Calculated properties

Formula, Space group, System, Functional, Remark, Result
Fr2AgSbCl6, "Fm-3m, no. 225", "neutral chlorine interstitial, simulation box of 30 atoms", DD-RSH-CAM, -, computed E_LUMO − E_HOMO 2.219 eV; net spin magnetic moment per cell 1 μB; maximum site-projected spin moment 0.618 μB
Sr2Ru3O8(110), "C2/m, no. 12", d_slab = 10.8 Å, AM05, -, DOS within ~0.2 eV of E_F 0.717 states/eV per atom; spin polarization near the Fermi level -6.65 %; maximum site-projected spin moment 0.579 μB
Cd3CoO4, "Pm-3m, no. 221", -, PET-OMat-S (machine-learned potential), not the ground state; doubtful: the cell and its end members may not have kept one structure, alloy formation enthalpy from the Fm-3m parent compounds CdO and CoO 88.67 meV atom⁻¹
Zr3Se2(100), "I4/mmm, no. 139", d_slab = 5.5 Å, DFT (PBEsol), -, work function 3.68 eV
Y2MnIr4Si3, "P-4m2, no. 115", "neutral missing iridium atom (site 1 of 3), 30-site supercell, all Δμ = 0 relative to the elemental phases", r2SCAN meta-GGA, not the ground state, defect formation enthalpy ΔH_f 2.75 eV
DyTl3, "Pm-3m, no. 221", -, HSE06 hybrid DFT, "doubtful: the cells may be in different spin or electronic states, so their differences needn't come from the stated change", DOS within ~0.4 eV of E_F 1.060 states/eV per atom; spin polarization near the Fermi level -61.67 %; maximum site-projected spin moment 4.368 μB
La8CuSn2, P-1, "(010) surface, 6.4 Å film", HSE06 hybrid DFT, -, work function 3.18 eV
Co2Ni3(110), "I4/mmm, no. 139", d_slab = 5.2 Å, DFT (PBEsol), -, specific surface energy 2.86 J m⁻²
Y5Ir2, "P-1, no. 2", "substitutional ruthenium impurity at the iridium site, on 1 of 8 sublattice sites", DFT (PBEsol), -, DOS within ~0.4 eV of E_F 0.975 states/eV per atom
Cu3AsS4, P-43m, "Co substituting for As, 1 in 4", HSE06 hybrid DFT, -, DOS within ~0.4 eV of E_F 0.101 states/eV per atom
Hf5Zr2N2, "C2/m, no. 12", "substitutional boron impurity at the nitrogen site, on 1 of 8 sublattice sites", r2SCAN meta-GGA, doubtful: two programs disagree under PBEsol, ΔE_sub 3.04 eV
Zr3In2Al, "P4/mmm, no. 123", "neutral aluminum-on-zirconium antisite (next to 8 In and 4 Zr), 24-site supercell, all Δμ = 0 relative to the elemental phases", AM05, doubtful: it includes the strain energy of another functional's geometry, defect formation enthalpy ΔH_f 0.62 eV
Ru2CuAl3(100), "P4/nmm, no. 129", d_slab = 8.5 Å, DFT-LDA, -, work function 4.92 eV
CaNi4Au8, "C2/m, no. 12", "neutral gold interstitial, simulation box of 26 atoms", HSE12s, doubtful: a label or description may not fit the structure that was computed, DOS within ~0.4 eV of E_F 0.352 states/eV per atom
KScTi2O6, C2/c, "(001) surface, 5.9 Å film", WC, -, ionisation energy 5.58 eV
Y3Cu4Zn2, "C2/m, no. 12", -, DFT (PBEsol), -, V/N 18.0 A^3/atom
Mn3Fe2Co2, "R-3m, no. 166", -, r2SCAN meta-GGA, -, DOS within ~0.2 eV of E_F 1.516 states/eV per atom
Zr5Ru, C2/m, "(100) surface, 5.1 Å film", HSE06 hybrid DFT, -, DOS within ~0.2 eV of E_F 1.191 states/eV per atom
tetragonal KN3, "I4/mcm, no. 140", -, GW (G₀W₀@r2SCAN), -, computed band-gap energy 7.42 eV
KTlS, P21/m, "(100) surface, 16.7 Å film", HSE06 hybrid DFT, -, ionisation energy 3.73 eV
chalcopyrite AgInTe2, -, "substitutional molybdenum impurity at the silver site, with 25% molybdenum", HSE06 hybrid DFT, "doubtful: the moment doesn't fit the electron count, so bands are partly filled on this k-mesh", computed E_LUMO − E_HOMO 0.000 eV; net spin magnetic moment per cell 1.75 μB; maximum site-projected spin moment 1.390 μB
Ba3Pd4Zn4, "I-42m, no. 121", -, optPBE-vdW, -, DOS within ~0.4 eV of E_F 0.557 states/eV per atom
TiPdGe, "P-6m2, no. 187", -, DFT-LDA, -, DOS within ~0.4 eV of E_F 0.659 states/eV per atom
ordered Cs0.5Na2.5Bi, "P3m1, no. 156", -, r2SCAN meta-GGA, -, shear modulus (VRH average) 7.28 GPa; Hill-averaged Young's modulus 18.39 GPa; stiffness matrix element C11 33.17 GPa; stiffness matrix element C12 11.33 GPa; stiffness matrix element C13 4.47 GPa; stiffness matrix element C33 17.46 GPa